| formula | symmetry | system | method | remark | result |
|---|---|---|---|---|---|
| TiMoCN | R3m | - | DFT-PBEsol | - | density of electronic states g(E) within roughly 0.2 eV on either side of the Fermi level 0.398 states/eV per atom; avg. Fermi velocity vF 5.158 10⁵ m/s |
| Ru7Co | No. 123 | uniaxial [001] strain of +0.8% | DFT-PBE | - | density of electronic states g(E) within roughly 0.2 eV on either side of the Fermi level 1.118 states/eV per atom |
| AgMo3 | No. 221 | - | DFT-PBE | - | density of electronic states g(E) within roughly 0.2 eV on either side of the Fermi level 0.629 states/eV per atom; avg. Fermi velocity vF 6.144 10⁵ m/s; GH 85.25 GPa; Hill-averaged Young's modulus 226.6 GPa; C11 271.3 GPa; C12 195.2 GPa |
| ScMnCo | Imma | +3.38% shear strain between [010] and [001] | DFT-PBE | not the ground state | density of electronic states g(E) within roughly 0.2 eV on either side of the Fermi level 0.918 states/eV per atom; spin polarization near the Fermi level 5.50 %; maximum site-projected spin moment 0.904 μB |